## Al3ZnCuCa (P-6m2)
DFT (r2SCAN) results
intrinsic resistivity at 300 K: 11.7 micro-ohm cm

## Ga2InNi3 (P6/mmm)
DFT (r2SCAN) results
intrinsic resistivity at 300 K: 9.4 micro-ohm cm

## Pt4Zn3Ga (Pmmm)
DFT (r2SCAN) results
intrinsic resistivity at 300 K: 5.4 micro-ohm cm

## InRhZr (P-62m)
DFT (r2SCAN) results
intrinsic resistivity at 300 K: 145.0 micro-ohm cm

## PtTe (P6_3mc)
DFT-PBEsol results
intrinsic resistivity at 300 K: 24.7 micro-ohm cm

## Be2Ti2C3 (P6_3/mmc)
DFT (r2SCAN) results
intrinsic resistivity at 300 K: 30.3 micro-ohm cm

## RhSr3 (C2/m)
DFT (r2SCAN) results
intrinsic resistivity at 300 K: 22.2 micro-ohm cm

## Al2Ag5Ni (P4/mmm)
DFT (r2SCAN) results
intrinsic resistivity at 300 K: 6.2 micro-ohm cm

## AlTi6C4 (Cmcm)
DFT (r2SCAN) results
intrinsic resistivity at 300 K: 29.3 micro-ohm cm

## Ta5B12 (R-3m)
DFT (r2SCAN) results
intrinsic resistivity at 300 K: 13.6 micro-ohm cm

## SnLa2Te7 (Cmmm)
DFT-PBEsol results
intrinsic resistivity at 300 K: 39.3 micro-ohm cm

## Ac4AsS3 (I4/mmm)
DFT (r2SCAN) results
intrinsic resistivity at 300 K: 19.2 micro-ohm cm